Computed values

With SevenNet-l3i5 (machine-learned potential), we obtain for intermetallic Ta3W2Cu [P4/mmm] (remark: without LO-TO splitting) a highest zone-center phonon of 169 cm-1. Calculations on LaTlS2 (lanthanum thallium sulfide) [R-3m] with PET-MAD-S 1.6 (machine-learned potential) (remark: without LO-TO splitting) yield a highest zone-center phonon of 233 cm-1. With MACE-MPA-0 (machine-learned potential), we obtain for ordered Si0.5Ge0.5O2 [P1] (at 2 GPa) (remark: without LO-TO splitting) a highest zone-center phonon of 1079 cm-1. With GGA-PBEsol, we obtain for CsBaAs (cesium barium arsenide) [P4/nmm] (remark: without LO-TO splitting) a highest zone-center phonon of 124 cm-1.